Q: What does MACE-MPA-0 (machine-learned potential) give for NaAgGaBO$_4$ (space group I-4, No. 82)?
A: The second-order elastic constant C$_{44}$ is 63.66 GPa, the highest zone-center phonon frequency of the computed cell is 815.5 cm⁻¹, the mixing enthalpy with respect to I-4 Ag$_2$GaBO$_4$ and I-4 Na$_2$GaBO$_4$ is -10.15 meV/atom, the Hill-averaged Poisson ratio is 0.318, the isotropic aggregate V$_P$ is 5.782 km s⁻¹ and the isotropic aggregate V$_S$ is 2.985 km s⁻¹.

Task: estimate the r2SCAN+rVV10+SOC result for TaPt$_2$Al$_5$ (space group Fmmm, No. 69).
Answer: electronic density of states near the Fermi level (within about 0.4 eV) 0.293 states/eV per atom

Q: What does HSEsol give for MnSb$_4$Se$_7$ (space group C2/m, No. 12) (remark: not the ground state)?
A: The highest spin magnetic moment among all atomic sites is 4.523 μ_B.

Q: What does HSE give for $\mathrm{Al_{Ge}}$ in Sc$_4$GeS$_2$ (space group P2$_1$/m, No. 11) (1 in every 4 substituted)?
A: The energy of substitution is 1.30 eV.

Q: What does HISS give for a (010) thin film of MgCdHgS$_3$ (t$_{film}$ ≈ 8 Å, surface ∥ parent {100}_tet, Te replacing the outermost S)?
A: The electron affinity is 3.64 eV.

Task: estimate the r²SCAN result for $\mathrm{Sn_{Bi}}$ in RbKAuBi (space group Ama2, No. 40) (1 in every 8 substituted).
Answer: a-axis length 6.974 Å, b 7.935 Å, unit-cell parameter c 10.96 Å, mean dopant-site bond length (CN = 2) 2.657 Å and change in average atomic volume 0.018 %

Q: What does SevenNet-l3i5 (machine-learned potential) give for $\mathrm{Mo_{Nb}}$ (16-fold site) in niobium (space group P6$_3$/mmc, No. 194) (1 in every 36 substituted)?
A: The energy of substitution is 0.56 eV.

Task: estimate the r2SCAN+D4 result for the (010) surface of GaAl2Sb3 (space group Cc) (19.5 Å film).
Answer: valence band maximum below the vacuum level 4.94 eV

Q: What does optB88-vdW give for $\mathrm{Cu_{Ag}}$ in Ag$_2$V$_3$S$_6$Te (space group P-62m, No. 189) (1 in every 6 substituted) (remark: doubtful: it includes the strain energy of another functional's geometry)?
A: The energy of substitution is 0.36 eV.

Task: estimate the SCAN result for $\mathrm{Mg_{i}}^{0}$ in MgYZn$_4$ (space group P6/mmm, No. 191) (cell size N$_{atoms}$ = 36).
Answer: electronic density of states near the Fermi level (within about 0.4 eV) 0.428 states/eV per atom

Q: What does TASK give for the (100) surface of Mg2AgGaS4 (space group I-42m) (11.4 Å film)?
A: The valence band maximum below the vacuum level is 6.61 eV.

Task: estimate the HSE result for $\mathrm{P_{Te}}$ (site 2 of 4) in Pb$_3$Sn$_2$SeTe$_4$ (space group Cm, No. 8) (1 in every 12 substituted) (remark: doubtful: it includes the strain energy of another functional's geometry).
Answer: energy of substitution 1.47 eV

Task: estimate the HSE result for the (11-20) surface of Zr3Ta2AlC2 (space group P3m1) (6.3 Å film).
Answer: electronic density of states near the Fermi level (within about 0.2 eV) 0.447 states/eV per atom

Task: estimate the mBEEF result for the (010) surface of InAl$_3$P$_4$ (space group Cm, No. 8) (slab thickness = 3.9 Å).
Answer: theoretical band gap E$_g$ 2.61 eV

Task: estimate the AM05 result for the (100) surface of Ru$_3$Ga$_2$Al (space group Cmmm, No. 65) (slab thickness = 8.4 Å).
Answer: E$_{vac}$ − E$_F$ 4.55 eV

Q: What does r²SCAN give for $\mathrm{Ag_{Cu}}$ in AuCuGa$_2$O$_4$ (space group P-6m2, No. 187) (1 in every 4 substituted)?
A: The energy of substitution is 0.56 eV.